Simulation summary

unsupported (001) nanosheet comprising 6 cationic layers of m-ZrO$_{2}$ (P21/c), 1 NH$_{3}$ adsorbed on each surface per 27 Å² cell; r2SCAN on r2SCAN+rVV10 geometries (remark: not checked against measurements; sensitive to the arrangement of H); absolute difference in E$_{vac}$ between the top and bottom surfaces: 0.00 eV
unsupported 5-cation-layer Hf$_{0.5}$Zr$_{0.5}$O$_{2}$ (101) slab cleaved from the tetragonal P42/nmc phase, indices based on a 3.6 × 3.6 × 5.2 Å unit cell, layered Hf/Zr ordering, 4 adsorbed HF per face, 45 Å² surface cell; r2SCAN on r2SCAN+rVV10 geometries (remark: not checked against measurements; it may have no barrier to the lower form; sensitive to the arrangement of H; only metastable); absolute difference in E$_{vac}$ between the top and bottom surfaces: 0.03 eV
free-standing (010) slab of antipolar orthorhombic (Pbca) HfO$_{2}$ with 6 cation layers, top and bottom surfaces each with 2 H$_{2}$O added per 50 Å², Miller indices of the 10.0 × 5.2 × 5.0 Å cell; r2SCAN+rVV10 (remark: not checked against measurements; sensitive to the arrangement of H); absolute difference in E$_{vac}$ between the top and bottom surfaces: 0.01 eV; ionization energy shift with respect to the bare film (referenced to the bulk band edge, average of both faces): -2.08 eV